Calculated properties

compound  theory  remark  thermodynamic threshold energy at 0 K [eV]
the gas-phase ion-pair formation e⁻ + NbOBr3 → NbBr3⁺ + O⁻ + e⁻  ωB97M-V//ωB97X-D3(BJ)  not checked against measurements  13.71